First-principles data

Q: What does B3LYP-D4/C-PCM give for the aqueous etch step in which water, assisted by H3PO4, cleaves the Si-Si bond of the Si cluster model SiH(SiH3)(OH)-SiH3 (3 additional explicit water molecules, 1 M etchant, associative mechanism) (remark: this method missed its lab check)?
A: The Gibbs free energy increase at 25 °C between the two points that define the ωB97M-V barrier is 122.3 kJ/mol.

Q: What does B3LYP-D4/C-PCM give for aqueous-phase oxidation of the germanium–hydrogen bond of GeH(GeH3)F-H, a cluster representing germanium, by peroxyacetic acid (1 M etchant, +3 explicit H2O, multi-step oxidation) (remark: this method missed its lab check; B3LYP-D4 and ωB97M-V disagree, so the saddle may be misplaced; ωB97M-V's barriers for Ge and SiGe are far above those from measured etch rates)?
A: The Gibbs free energy increase at 25 °C between the two points that define the ωB97M-V barrier is 91.2 kJ/mol.

Q: What does B3LYP-D4/C-PCM give for NH3-induced splitting of Al(OH)2(H2O)-OAl(OH)2(H2O) (Al2O3 model cluster) at its Al–O bond under aqueous conditions (3 additional explicit water molecules, 1 M etchant, pathway in which the metal first binds the incoming group) (remark: this method missed its lab check; the metal has fewer neighbors than in many solids, so may react far more easily than its film; the metal may hold too few waters; ωB97M-V's barriers on metals are below measured ones; forms with a further bridge, which can be much lower, were left out)?
A: The Gibbs free energy increase at 25 °C between the two points that define the ωB97M-V barrier is 58.3 kJ/mol.

Task: estimate the B3LYP-D4/C-PCM result for germanium–chlorine bond scission in Ge(OH)3-Cl on reaction with HF2⁻ under aqueous conditions (3 additional explicit water molecules, 1 M etchant, associative mechanism) (remark: this method missed its lab check).
Answer: Gibbs free energy increase at 25 °C between the two points that define the ωB97M-V barrier 23.7 kJ/mol

Task: estimate the B3LYP-D4/C-PCM result for aqueous B–O bond breaking by the OH⁻ ion in borosilicate glass modeled as the cluster [B(OH)2F-OSiH3]⁻ (1 M etchant, +3 explicit H2O, dissociative route) (remark: this method missed its lab check; continuum solvation is poor at so high a charge).
Answer: Gibbs free energy increase at 25 °C between the two points that define the ωB97M-V barrier 72.0 kJ/mol

Task: estimate the B3LYP-D4/C-PCM result for the aqueous cleavage of the Si-O bond of Si(OH)2-O in the ring Si(OH)2O(Si(OH)2O) (a cluster model of strained SiO2) by HF (3 additional explicit water molecules, 1 M etchant, associative mechanism) (remark: this method missed its lab check).
Answer: Gibbs free energy increase at 25 °C between the two points that define the ωB97M-V barrier 19.7 kJ/mol

Task: estimate the B3LYP-D4/C-PCM result for Si-O bond breaking by aqueous N(CH3)4⁺ OH⁻ etchant in the Si(OSiH3)2(CH3)-OSiH3 cluster model of low-k carbon-doped oxide (reactants plus 3 explicit H2O, preformed etchant complex conc. 1 M, associative mechanism) (remark: this method missed its lab check).
Answer: Gibbs free energy increase at 25 °C between the two points that define the ωB97M-V barrier 63.5 kJ/mol

Task: estimate the B3LYP-D4/C-PCM result for silicon–fluorine bond scission in SiH3-F on reaction with OH⁻ under aqueous conditions (3 additional explicit water molecules, 1 M etchant, associative mechanism) (remark: this method missed its lab check; rough, as its top isn't a saddle).
Answer: Gibbs free energy increase at 25 °C between the two points that define the ωB97M-V barrier 32.4 kJ/mol

Q: What does B3LYP-D4/C-PCM give for the Ga(OH)2(H2O)-PH2 + Br2 reaction in water (Ga–P bond oxidation, cluster model of GaP) (1 M etchant, +3 explicit H2O, multi-step oxidation) (remark: this method missed its lab check; rough, as its top isn't a saddle; the metal has fewer neighbors than in many solids, so may react far more easily than its film; the metal may hold too few waters; ωB97M-V's barriers on metals are below measured ones)?
A: The Gibbs free energy increase at 25 °C between the two points that define the ωB97M-V barrier is -1.7 kJ/mol.

Task: estimate the B3LYP-D4/C-PCM result for HF2⁻-induced splitting of Si(SiH3)2(OH)-GeH3 (SiGe model cluster) at its Si–Ge bond under aqueous conditions (3 additional explicit water molecules, 1 M etchant, associative mechanism) (remark: this method missed its lab check; rough, as its top isn't a saddle; ωB97M-V's barriers for Ge and SiGe are far above those from measured etch rates).
Answer: Gibbs free energy increase at 25 °C between the two points that define the ωB97M-V barrier 78.6 kJ/mol

Task: estimate the B3LYP-D4/C-PCM result for HF2⁻-induced splitting of GeF3-SnH3 (GeSn model cluster) at its Ge–Sn bond under aqueous conditions (3 additional explicit water molecules, 1 M etchant, associative mechanism) (remark: this method missed its lab check; B3LYP-D4 and ωB97M-V disagree, so the saddle may be misplaced).
Answer: Gibbs free energy increase at 25 °C between the two points that define the ωB97M-V barrier 155.4 kJ/mol

Q: What does B3LYP-D4/C-PCM give for the aqueous cleavage of the Si-N bond of Si(OH)3-NH2 (a cluster model of silicon nitride) by acetic acid (3 further explicit waters, etchant at 1 mol/L, associative path) (remark: this method missed its lab check; ωB97M-V's Si-N barriers are far below those from measured etch rates)?
A: The Gibbs free energy increase at 25 °C between the two points that define the ωB97M-V barrier is 19.2 kJ/mol.

Task: estimate the B3LYP-D4/C-PCM result for the aqueous etch step in which acetic acid breaks the Si-O bond of the SiO2 model cluster Si(OH)F2-OSiH3 (3 additional explicit water molecules, 1 M etchant, associative mechanism) (remark: this method missed its lab check).
Answer: Gibbs free energy increase at 25 °C between the two points that define the ωB97M-V barrier 78.4 kJ/mol

Q: What does B3LYP-D4/C-PCM give for aqueous-phase rupture of the Hf–O linkage in Hf(OH)3-OHf(OH)3, a cluster mimicking HfO2, by a pair of HF molecules (pathway with the new ligand coordinating to the metal first, 3 additional explicit waters, preformed etchant complex at 1 mol/L) (remark: this method missed its lab check; the metal has fewer neighbors than in many solids, so may react far more easily than its film; the metal may hold too few waters; ωB97M-V's barriers on metals are below measured ones; forms with a further bridge, which can be much lower, were left out)?
A: The Gibbs free energy increase at 25 °C between the two points that define the ωB97M-V barrier is 54.1 kJ/mol.

Task: estimate the B3LYP-D4/C-PCM result for OH⁻-induced splitting of GaF2(H2O)-OGa(OH)2(H2O) (Ga2O3 model cluster) at its Ga–O bond under aqueous conditions (hydrolysis reaction, 3 additional explicit waters, etchant concentration 1 mol/L) (remark: this method missed its lab check; the metal has fewer neighbors than in many solids, so may react far more easily than its film; the metal may hold too few waters; ωB97M-V's barriers on metals are below measured ones; forms with a further bridge, which can be much lower, were left out).
Answer: Gibbs free energy increase at 25 °C between the two points that define the ωB97M-V barrier 24.6 kJ/mol

Task: estimate the B3LYP-D4/C-PCM result for F⁻-induced Ge–Si bond scission in the SiGe model cluster Ge(SiH3)(OH)2-SiH3 in water (4 additional explicit water molecules, 1 M etchant, associative mechanism) (remark: this method missed its lab check; ωB97M-V's barriers for Ge and SiGe are far above those from measured etch rates).
Answer: Gibbs free energy increase at 25 °C between the two points that define the ωB97M-V barrier 137.9 kJ/mol